{"formula": "CsBa2AlO4", "sg": "P213", "xc": "r²SCAN", "calculated density [g/cc]": 5.47, "cohesive energy [eV atom⁻¹]": 5.18}
{"formula": "Sc2B3C", "sg": "P6/mmm", "xc": "r²SCAN", "calculated density [g/cc]": 3.93, "ΔE vs. competing phases [meV/atom]": -27, "cohesive energy [eV atom⁻¹]": 6.53, "DOS at the Fermi level [per eV per atom]": 0.23}
{"formula": "CsTi2TaS6", "sg": "P63/mcm", "xc": "r²SCAN", "calculated density [g/cc]": 3.76, "ΔE vs. competing phases [meV/atom]": 24, "cohesive energy [eV atom⁻¹]": 5.11, "DOS at the Fermi level [per eV per atom]": 0.45}
{"formula": "Cu2Al2Te3Se", "sg": "Pmn21", "xc": "r2SCAN+rVV10", "calculated density [g/cc]": 5.23, "ΔE vs. competing phases [meV/atom]": 27, "cohesive energy [eV atom⁻¹]": 3.70}
{"formula": "Ca3YSn8P8", "sg": "R-3m", "xc": "r²SCAN", "calculated density [g/cc]": 4.74, "ΔE vs. competing phases [meV/atom]": 65, "cohesive energy [eV atom⁻¹]": 3.75, "DOS at the Fermi level [per eV per atom]": 0.25}
{"formula": "Rb3MnRh2Hf4O14", "sg": "P-1", "xc": "r²SCAN", "calculated density [g/cc]": 6.05, "ΔE vs. competing phases [meV/atom]": 69, "cohesive energy [eV atom⁻¹]": 5.99}
{"formula": "NaZr4Al3C5Sb2", "sg": "P-6m2", "xc": "r²SCAN", "calculated density [g/cc]": 5.56, "ΔE vs. competing phases [meV/atom]": 55, "cohesive energy [eV atom⁻¹]": 5.83, "DOS at the Fermi level [per eV per atom]": 0.32}
{"formula": "NaAg3HfTe4", "sg": "P-43m", "xc": "r²SCAN", "calculated density [g/cc]": 5.86, "ΔE vs. competing phases [meV/atom]": 6, "cohesive energy [eV atom⁻¹]": 3.38}
{"formula": "Ba4Ti6HO13", "sg": "I4/mmm", "xc": "r²SCAN", "calculated density [g/cc]": 5.71, "ΔE vs. competing phases [meV/atom]": 35, "cohesive energy [eV atom⁻¹]": 6.23, "DOS at the Fermi level [per eV per atom]": 0.15}
{"formula": "CuZn2CoS4", "sg": "I-42m", "xc": "r²SCAN", "calculated density [g/cc]": 4.27, "ΔE vs. competing phases [meV/atom]": 69, "cohesive energy [eV atom⁻¹]": 3.57, "DOS at the Fermi level [per eV per atom]": 0.45}
{"formula": "Li2Pt3", "sg": "P4332", "xc": "r²SCAN", "calculated density [g/cc]": 14.77, "ΔE vs. competing phases [meV/atom]": 77, "cohesive energy [eV atom⁻¹]": 4.55, "DOS at the Fermi level [per eV per atom]": 0.23}
{"formula": "CaLu2HfSe6", "sg": "C2/m", "xc": "r²SCAN", "calculated density [g/cc]": 6.24, "ΔE vs. competing phases [meV/atom]": 8, "cohesive energy [eV atom⁻¹]": 5.20}
{"formula": "TiAsTe4", "sg": "Cm", "xc": "vdW-DF-cx", "calculated density [g/cc]": 6.63, "ΔE vs. competing phases [meV/atom]": 23, "DOS at the Fermi level [per eV per atom]": 0.03}
{"formula": "MnVO4", "sg": "C2/c", "xc": "r2SCAN+U", "calculated density [g/cc]": 3.86, "ΔE vs. competing phases [meV/atom]": 0}
{"formula": "SrPbO3", "sg": "R-3", "xc": "r²SCAN", "calculated density [g/cc]": 7.15, "ΔE vs. competing phases [meV/atom]": 27, "cohesive energy [eV atom⁻¹]": 4.53, "measured": "SrPbO3 (orthorhombic distorted perovskite, Pnma): density 7.79 g/cm³"}
{"formula": "BaYPt4", "sg": "F-43m", "xc": "r²SCAN", "calculated density [g/cc]": 14.02, "ΔE vs. competing phases [meV/atom]": 131, "cohesive energy [eV atom⁻¹]": 5.71, "DOS at the Fermi level [per eV per atom]": 0.73}
{"formula": "tetragonal Y2Ge2O7", "xc": "r²SCAN", "calculated density [g/cc]": 5.02, "ΔE vs. competing phases [meV/atom]": 8, "cohesive energy [eV atom⁻¹]": 6.11}
{"formula": "AgV2O6", "sg": "P-1", "xc": "r2SCAN+U", "calculated density [g/cc]": 4.86, "ΔE vs. competing phases [meV/atom]": 7}
{"formula": "RuO3", "sg": "P42/m", "xc": "r²SCAN", "calculated density [g/cc]": 3.83, "cohesive energy [eV atom⁻¹]": 4.49}
{"formula": "La2WO6", "sg": "Fddd", "xc": "r²SCAN", "calculated density [g/cc]": 7.17, "ΔE vs. competing phases [meV/atom]": 199, "cohesive energy [eV atom⁻¹]": 6.73}
{"formula": "RbZn13", "sg": "Fm-3c", "xc": "r²SCAN", "calculated density [g/cc]": 6.83, "ΔE vs. competing phases [meV/atom]": -56, "cohesive energy [eV atom⁻¹]": 1.50, "DOS at the Fermi level [per eV per atom]": 0.14}
{"formula": "AgMnF9", "sg": "P-3", "xc": "r2SCAN+rVV10", "calculated density [g/cc]": 4.20, "cohesive energy [eV atom⁻¹]": 2.92}
{"formula": "Be4TiN4", "sg": "P2/c", "xc": "r²SCAN", "calculated density [g/cc]": 3.28, "ΔE vs. competing phases [meV/atom]": 146, "cohesive energy [eV atom⁻¹]": 5.54}
{"formula": "SmMoN3", "sg": "R3c", "xc": "HSE06", "calculated density [g/cc]": 7.70, "ΔE vs. competing phases [meV/atom]": 62}